Relaxed structures from a DFT study of one impact of a neutral 50 eV Ar atom on GaN(0001), with three Cl for every four top Ga atoms; incident along the normal, on a line that passes 1.42 Å from Cl 1.8 Å above the top and 0.16 Å from Ga 0.1 Å below the top

They can include metastable forms, forms that only their symmetry keeps from distorting, and reference structures, such as a clean host or a free molecule. Many lattices were held, and may come from another functional. Learned potentials proposed many of the starting structures, and made any amorphous part.

A slab after an impact (8 Cl, 72 Ga, 9 H and 72 N atoms, net moment 1 μB), relaxed in r2SCAN with the first 33 atoms held:
161
Lattice="-5.5028 9.5311 0 -11.0056 0 0 0 0 30.7" pbc="T T F"
H -9.177 0.01 2
H -11.912 1.589 2
H -9.177 3.168 2
H -3.674 3.187 2
H -6.409 4.766 2
H -3.674 6.345 2
H -9.177 6.364 2
H -11.912 7.943 2
H -9.177 9.522 2
N -3.667 0.003 3.02
N -6.42 1.589 2.954
N -0.921 1.589 3.02
N -9.17 3.18 3.02
N -3.667 3.174 3.02
N -11.923 4.766 2.954
N -6.423 4.766 3.02
N -14.672 6.357 3.02
N -9.17 6.351 3.02
N -11.926 7.943 3.02
N -6.42 7.943 2.954
N -14.672 9.528 3.02
Ga -7.298 0.068 3.603
Ga -10.088 1.589 3.639
Ga -4.665 1.589 3.603
Ga -7.298 3.109 3.603
Ga -12.8 3.245 3.603
Ga -10.167 4.766 3.603
Ga -4.586 4.766 3.639
Ga -12.8 6.286 3.603
Ga -7.298 6.422 3.603
Ga -10.088 7.943 3.639
Ga -4.665 7.943 3.603
Ga -7.298 9.463 3.603
N -1.839 0.008 5.567
N -10.088 1.589 5.565
N -4.579 1.589 5.566
N -7.342 3.184 5.566
N -1.838 3.171 5.568
N -10.081 4.766 5.566
N -4.587 4.766 5.566
N -7.342 6.346 5.567
N -12.843 6.361 5.566
N -15.583 7.944 5.566
N -10.09 7.942 5.566
N -12.844 9.524 5.566
Ga -3.666 0.007 6.225
Ga -6.422 1.588 6.203
Ga -0.925 1.59 6.226
Ga -9.167 3.185 6.229
Ga -3.665 3.169 6.227
Ga -11.922 4.767 6.206
Ga -6.43 4.764 6.229
Ga -9.169 6.346 6.23
Ga -14.669 6.362 6.224
Ga -11.932 7.943 6.231
Ga -6.42 7.942 6.198
Ga -14.669 9.525 6.228
N -9.167 0.004 8.181
N -3.672 0 8.177
N -11.919 1.592 8.18
N -6.423 1.589 8.169
N -9.172 3.18 8.18
N -3.669 3.178 8.18
N -11.921 4.77 8.172
N -6.421 4.763 8.182
N -14.67 6.354 8.176
N -9.174 6.355 8.182
N -11.923 7.944 8.184
N -6.419 7.942 8.166
Ga -7.332 0.003 8.835
Ga -1.834 0 8.818
Ga -10.084 1.591 8.832
Ga -4.592 1.589 8.825
Ga -12.838 3.183 8.824
Ga -7.339 3.173 8.833
Ga -10.09 4.765 8.835
Ga -4.586 4.768 8.825
Ga -12.837 6.354 8.834
Ga -7.338 6.356 8.826
Ga -15.589 7.944 8.822
Ga -10.09 7.942 8.832
N -1.839 0.007 10.767
N -10.074 1.593 10.788
N -4.598 1.589 10.782
N -12.839 3.187 10.778
N -7.345 3.165 10.794
N -10.09 4.759 10.798
N -4.586 4.772 10.773
N -7.344 6.35 10.779
N -12.832 6.357 10.802
N -15.578 7.947 10.77
N -10.092 7.939 10.788
N -12.824 9.529 10.803
Ga -9.16 0.001 11.438
Ga -3.675 0 11.415
Ga -11.915 1.595 11.406
Ga -3.672 3.178 11.402
Ga -6.423 4.755 11.422
Ga -14.675 6.357 11.433
Ga -9.179 6.352 11.448
Ga -6.413 7.945 11.398
Ga -6.422 1.593 11.47
Ga -9.171 3.18 11.476
Ga -11.919 4.765 11.458
Ga -11.914 7.941 11.471
N -11.897 1.611 13.348
N -6.392 7.961 13.322
N -9.13 0.002 13.388
N -3.681 0.011 13.371
N -6.421 1.6 13.447
N -3.693 3.178 13.356
N -6.422 4.738 13.363
N -11.923 4.765 13.425
N -9.185 6.354 13.397
N -3.668 6.354 13.387
N -9.176 3.193 13.45
N -11.89 7.936 13.451
Ga -1.824 0.008 13.967
Ga -1.851 3.157 14.021
Ga -4.605 4.772 14.022
Ga -7.308 6.374 13.987
Ga -15.588 7.95 14.029
Ga -10.085 1.576 14.061
Ga -4.577 1.595 14.05
Ga -7.347 3.191 14.113
Ga -10.101 4.781 14.107
Ga -12.851 6.346 14.062
Ga -10.03 7.951 14.081
Ga -12.809 9.527 14.059
N -1.88 0.204 15.824
N -7.274 6.34 15.836
N -9.995 1.426 15.995
N -4.495 1.674 16.042
N -4.598 4.759 15.992
N -12.896 6.379 16.008
N -15.47 8.074 15.96
N -7.395 3.155 16.119
N -10.145 4.783 16.104
N -9.947 7.954 16.106
N -12.569 9.522 16.107
Ga -3.437 3.258 16.412
Ga -8.859 0.004 16.574
Ga -3.52 0.087 16.602
Ga -9.321 3.1 16.642
Ga -6.483 4.841 16.57
Ga -8.959 6.326 16.589
Ga -11.781 7.846 16.618
Ga -5.821 9.364 16.599
Ga -6.298 1.68 16.745
Ga -3.779 6.406 16.658
Ga -11.915 4.958 16.904
N -12.985 3.562 17.524
Cl -7.8 5.448 18.557
Cl -11.418 6.707 18.635
Cl -15.72 9.382 18.633
Cl -2.828 0.543 18.829
Cl -3.967 6.117 18.815
Cl -6.364 1.601 18.923
Cl -10.116 3.085 18.889
Ga -12.503 2.606 18.994
Cl -1.699 2.805 21.101

A slab after an impact (8 Cl, 72 Ga, 9 H and 72 N atoms), relaxed in PBEsol with the first 33 atoms held:
161
Lattice="-5.5028 9.5311 0 -11.0056 0 0 0 0 30.7" pbc="T T F"
H -9.177 0.01 2
H -11.912 1.589 2
H -9.177 3.168 2
H -3.674 3.187 2
H -6.409 4.766 2
H -3.674 6.345 2
H -9.177 6.364 2
H -11.912 7.943 2
H -9.177 9.522 2
N -3.667 0.003 3.02
N -6.42 1.589 2.954
N -0.921 1.589 3.02
N -9.17 3.18 3.02
N -3.667 3.174 3.02
N -11.923 4.766 2.954
N -6.423 4.766 3.02
N -14.672 6.357 3.02
N -9.17 6.351 3.02
N -11.926 7.943 3.02
N -6.42 7.943 2.954
N -14.672 9.528 3.02
Ga -7.298 0.068 3.603
Ga -10.088 1.589 3.639
Ga -4.665 1.589 3.603
Ga -7.298 3.109 3.603
Ga -12.8 3.245 3.603
Ga -10.167 4.766 3.603
Ga -4.586 4.766 3.639
Ga -12.8 6.286 3.603
Ga -7.298 6.422 3.603
Ga -10.088 7.943 3.639
Ga -4.665 7.943 3.603
Ga -7.298 9.463 3.603
N -1.838 0.003 5.566
N -10.089 1.585 5.564
N -4.58 1.585 5.566
N -7.342 3.18 5.566
N -1.839 3.168 5.566
N -10.083 4.762 5.565
N -4.587 4.763 5.564
N -7.341 6.345 5.566
N -12.845 6.358 5.564
N -15.585 7.939 5.564
N -10.09 7.939 5.564
N -12.845 9.522 5.564
Ga -3.665 0.004 6.213
Ga -6.422 1.584 6.198
Ga -0.927 1.585 6.213
Ga -9.169 3.181 6.213
Ga -3.666 3.166 6.213
Ga -11.925 4.764 6.197
Ga -6.429 4.762 6.213
Ga -9.168 6.343 6.213
Ga -14.67 6.359 6.213
Ga -11.934 7.939 6.213
Ga -6.419 7.939 6.198
Ga -14.67 9.519 6.213
N -6.423 1.58 8.162
N -0.916 1.584 8.166
N -9.175 3.17 8.167
N -3.672 3.174 8.166
N -11.927 4.764 8.162
N -6.418 4.76 8.166
N -3.669 6.35 8.165
N -9.174 6.351 8.166
N -11.925 7.937 8.165
N -6.416 7.937 8.162
N -14.675 9.525 8.165
N -9.174 9.523 8.167
Ga -10.088 1.578 8.805
Ga -4.59 1.583 8.799
Ga -7.338 3.169 8.798
Ga -1.835 3.175 8.799
Ga -10.094 4.761 8.799
Ga -4.584 4.766 8.806
Ga -12.844 6.352 8.808
Ga -7.337 6.351 8.799
Ga -10.096 7.936 8.805
Ga -4.582 7.937 8.808
Ga -12.843 9.523 8.808
Ga -7.336 9.523 8.799
N -10.087 1.571 10.764
N -4.588 1.58 10.761
N -7.34 3.168 10.76
N -1.837 3.174 10.759
N -10.094 4.76 10.761
N -4.581 4.77 10.765
N -7.335 6.348 10.76
N -12.848 6.359 10.771
N -15.577 7.937 10.77
N -10.101 7.934 10.764
N -12.848 9.514 10.77
N -7.334 9.522 10.761
Ga -6.429 1.57 11.384
Ga -0.916 1.586 11.386
Ga -9.18 3.166 11.381
Ga -3.676 3.175 11.385
Ga -11.934 4.771 11.389
Ga -6.415 4.756 11.385
Ga -9.172 6.351 11.384
Ga -3.667 6.351 11.433
Ga -11.927 7.936 11.429
Ga -6.403 7.933 11.385
Ga -14.674 9.523 11.431
Ga -9.172 9.516 11.381
N -6.432 1.561 13.342
N -9.189 3.165 13.343
N -3.687 3.175 13.346
N -6.412 4.746 13.348
N -11.945 4.778 13.347
N -9.164 6.353 13.347
N -6.385 7.931 13.342
N -9.166 9.508 13.342
N -11.922 1.594 13.35
N -3.667 6.347 13.414
N -11.918 7.937 13.411
N -14.673 9.53 13.413
Ga -4.592 1.567 13.931
Ga -7.348 3.155 13.934
Ga -10.107 4.766 13.935
Ga -7.316 6.348 13.943
Ga -7.318 9.512 13.933
Ga -10.102 1.591 14.014
Ga -1.852 3.186 13.953
Ga -4.592 4.753 14.023
Ga -10.073 7.931 14.014
Ga -12.838 6.353 14.063
Ga -15.58 7.939 14.064
Ga -12.837 9.525 14.055
N -4.596 1.535 15.881
N -7.373 3.135 15.889
N -1.886 3.204 15.909
N -10.126 4.784 15.885
N -7.288 6.341 15.897
N -7.289 9.503 15.877
N -7.327 0.001 16.043
N -10.134 1.627 16.046
N -4.616 4.729 16.044
N -12.83 6.362 16.048
N -10.023 7.923 16.038
N -15.568 7.947 16.051
Ga -3.595 0.019 16.506
Ga -1.004 1.61 16.515
Ga -3.708 3.1 16.549
Ga -9.188 3.238 16.518
Ga -6.483 4.709 16.541
Ga -9.107 6.29 16.501
Ga -6.404 1.604 16.571
Ga -11.934 4.748 16.607
Ga -6.412 7.927 16.6
Ga -9.173 0.03 16.695
Ga -3.669 6.334 16.703
Ga -11.885 7.945 16.697
Cl -2.674 1.459 18.345
Cl -8.323 4.808 18.338
Cl -5.795 2.617 18.509
Cl -11.617 4.152 18.69
Cl -6.893 7.897 18.726
Cl -9.114 0.507 18.815
Cl -11.475 8.116 18.825
Cl -3.733 6.078 18.856

A slab after an impact (6 Cl, 72 Ga, 9 H and 72 N atoms), relaxed in RPBE with the first 33 atoms held:
159
Lattice="-5.5028 9.5311 0 -11.0056 0 0 0 0 30.7" pbc="T T F"
H -9.177 0.01 2
H -11.912 1.589 2
H -9.177 3.168 2
H -3.674 3.187 2
H -6.409 4.766 2
H -3.674 6.345 2
H -9.177 6.364 2
H -11.912 7.943 2
H -9.177 9.522 2
N -3.667 0.003 3.02
N -6.42 1.589 2.954
N -0.921 1.589 3.02
N -9.17 3.18 3.02
N -3.667 3.174 3.02
N -11.923 4.766 2.954
N -6.423 4.766 3.02
N -14.672 6.357 3.02
N -9.17 6.351 3.02
N -11.926 7.943 3.02
N -6.42 7.943 2.954
N -14.672 9.528 3.02
Ga -7.298 0.068 3.603
Ga -10.088 1.589 3.639
Ga -4.665 1.589 3.603
Ga -7.298 3.109 3.603
Ga -12.8 3.245 3.603
Ga -10.167 4.766 3.603
Ga -4.586 4.766 3.639
Ga -12.8 6.286 3.603
Ga -7.298 6.422 3.603
Ga -10.088 7.943 3.639
Ga -4.665 7.943 3.603
Ga -7.298 9.463 3.603
N -1.837 0.004 5.605
N -10.087 1.588 5.6
N -4.58 1.585 5.605
N -7.342 3.182 5.604
N -1.836 3.17 5.605
N -10.08 4.765 5.605
N -4.587 4.766 5.599
N -7.342 6.349 5.606
N -12.842 6.361 5.605
N -15.585 7.944 5.606
N -10.089 7.94 5.6
N -12.845 9.524 5.606
Ga -3.664 0.003 6.289
Ga -6.424 1.587 6.273
Ga -0.923 1.586 6.29
Ga -9.168 3.183 6.294
Ga -3.665 3.168 6.286
Ga -11.92 4.766 6.271
Ga -6.432 4.765 6.288
Ga -9.168 6.346 6.295
Ga -14.669 6.364 6.289
Ga -11.931 7.943 6.294
Ga -6.42 7.941 6.276
Ga -14.67 9.524 6.295
N -9.172 0.001 8.287
N -11.916 1.583 8.278
N -6.429 1.586 8.272
N -9.173 3.175 8.284
N -3.672 3.176 8.273
N -11.916 4.768 8.267
N -6.428 4.766 8.276
N -14.673 6.359 8.276
N -9.173 6.353 8.287
N -11.92 7.945 8.285
N -6.418 7.939 8.279
N -9.17 9.519 8.277
Ga -4.593 1.577 8.934
Ga -12.833 3.18 8.933
Ga -4.593 4.772 8.938
Ga -7.338 -0.001 8.964
Ga -10.085 1.589 8.968
Ga -7.338 3.175 8.957
Ga -10.088 4.763 8.964
Ga -12.835 6.35 8.95
Ga -7.339 6.356 8.961
Ga -10.089 7.937 8.968
Ga -4.587 7.945 8.96
Ga -7.335 9.527 8.953
N -4.597 1.562 10.921
N -12.832 3.181 10.914
N -4.599 4.781 10.92
N -12.832 6.349 10.945
N -1.832 -0.001 10.952
N -10.08 1.593 10.967
N -7.339 3.178 10.958
N -10.079 4.759 10.965
N -7.341 6.358 10.963
N -15.589 7.95 10.966
N -10.092 7.929 10.97
N -12.844 9.525 10.969
Ga -3.677 3.172 11.533
Ga -9.171 0.007 11.649
Ga -11.925 1.6 11.613
Ga -6.423 1.59 11.622
Ga -11.919 4.757 11.627
Ga -6.424 4.767 11.627
Ga -14.664 6.352 11.604
Ga -11.928 7.933 11.638
Ga -6.42 7.944 11.631
Ga -9.169 9.52 11.617
Ga -9.165 3.178 11.655
Ga -9.17 6.344 11.65
N -3.708 3.167 13.462
N -11.923 1.611 13.598
N -6.43 1.595 13.633
N -11.904 4.755 13.616
N -6.433 4.775 13.639
N -14.651 6.35 13.605
N -9.164 9.507 13.634
N -9.167 0.013 13.683
N -9.158 3.179 13.682
N -9.164 6.342 13.674
N -11.934 7.928 13.66
N -6.411 7.95 13.651
Ga -4.574 1.605 14.21
Ga -4.564 4.737 14.201
Ga -7.309 0.006 14.314
Ga -1.809 0.039 14.279
Ga -10.125 1.613 14.323
Ga -7.321 3.184 14.347
Ga -1.904 3.182 14.329
Ga -10.095 4.757 14.348
Ga -12.829 6.309 14.319
Ga -7.324 6.365 14.33
Ga -15.573 7.92 14.273
Ga -10.101 7.921 14.306
N -4.488 1.632 16.218
N -4.463 4.667 16.171
N -1.796 0.062 16.32
N -15.531 7.909 16.332
N -7.256 0.025 16.371
N -10.105 1.605 16.373
N -7.271 3.202 16.417
N -10.07 4.752 16.398
N -12.813 6.242 16.377
N -7.265 6.375 16.386
N -10.11 7.915 16.368
Ga -3.222 3.133 16.534
Ga -3.662 0.003 16.712
Ga -9.125 0.012 16.772
Ga -6.244 4.782 16.921
Ga -3.673 6.256 16.934
Ga -6.272 1.634 17.04
Ga -11.909 4.603 17.014
Ga -6.364 8.011 16.973
Ga -9.117 3.172 17.08
Ga -9.126 6.356 17.067
Ga -11.954 7.888 17.062
Ga -11.858 1.554 17.309
N -12.776 3.137 17.876
Cl -5.064 5.719 18.904
Cl -5.888 9.329 18.99
Cl -5.761 1.622 19.195
Cl -8.95 6.721 19.243
Cl -12.582 7.726 19.195
Cl -9.292 3.005 19.278
